According to PBEsol ΔSCF on r²SCAN+rVV10 geometries, a surface Ti atom (bonded to 8 Si, and to S of the adsorbate; level with the adsorbate-free surface's top heavy atom) beside intact adsorbed EtSH on TiSi$_{2}$(001) (Strukturbericht C54, clean surface) (0.64 nm⁻² coverage) (remark: its lab check passed, but had no case like this; the thin slab distorts; the surface is metastable, as it has a lower form) has a XPS chemical shift of Ti 2p3/2 from the substrate component of 0.47 eV.